First-principles data

| Compound | Space group | Functional | Mean atomic volume [A^3/atom] |
|---|---|---|---|
| orthorhombic Ni2 Sn1 Y2 | Immm | r²SCAN | 19.8 |
| orthorhombic Ac1 Ag1 Cd1 Se3 | Cmcm | r²SCAN | 26.2 |
| tetragonal Au1 In4 Li1 | I4/mcm | r²SCAN | 22.3 |
| rhombohedral Ag1 Nb1 S2 | R-3m | r²SCAN+rVV10 | 18.2 |